Crystal & Symmetry & Functional & Shortest Br–Br distance [Å] & At–Br nearest-neighbor distance [Å] & K–Br nearest-neighbor distance [Å] \\
\hline
K$_{2}$AtBr$_{5}$ & P$\bar{1}$, no. 2 & r2SCAN+rVV10 & 2.59 & 2.78 & 3.25 \\